First-principles data

We ran r2SCAN+rVV10 on Ag5ScIn4S10 (I-42d) and found that its theoretical density is 4.69 g/cc, its energy relative to competing phases is 35 meV atom⁻¹ and its cohesive energy is 3.75 eV per atom. When ordered SrZr$_{0.5}$Ti$_{0.5}$N$_2$ (P4mm, #99) is calculated with r2SCAN, the theoretical density is 4.89 g/cc, the energy relative to competing phases is 8 meV atom⁻¹ and the cohesive energy is 5.72 eV per atom. We ran r2SCAN on Th$_2$CuAl (Amm2, #38) and found that its theoretical density is 9.31 g/cc, its energy relative to competing phases is 85 meV atom⁻¹, its cohesive energy is 5.03 eV per atom and its total DOS at the Fermi energy is 0.84 per eV per atom. When LiGaSn2O6 (Pnn2) is calculated with r2SCAN+rVV10, the theoretical density is 6.19 g/cc, the energy relative to competing phases is 56 meV atom⁻¹ and the cohesive energy is 4.88 eV per atom. We ran r2SCAN on KB6 (Pm-3m) and found that its theoretical density is 2.31 g/cc, its energy relative to competing phases is -9 meV atom⁻¹ and its total DOS at the Fermi energy is 0.17 per eV per atom. When KB6 (Pm-3m) is measured, the density is 2.28 g/cm³ (cubic). When Ca$_6$La$_6$BiGa$_{17}$O$_6$S$_{36}$ (P1, #1) is calculated with HSE06, the theoretical density is 3.83 g/cc. We ran r2SCAN+rVV10 on ordered Cs$_{0.5}$Na$_{0.5}$HfTa$_{16}$Bi$_2$ (P4mm, #99) and found that its theoretical density is 14.68 g/cc, its energy relative to competing phases is 55 meV atom⁻¹, its cohesive energy is 7.33 eV per atom and its total DOS at the Fermi energy is 1.09 per eV per atom. When Lu$_2$TiTa$_2$Si$_4$ (Pnma, #62) is calculated with r2SCAN, the theoretical density is 9.38 g/cc, the energy relative to competing phases is 20 meV atom⁻¹, the cohesive energy is 6.14 eV per atom and the total DOS at the Fermi energy is 0.48 per eV per atom.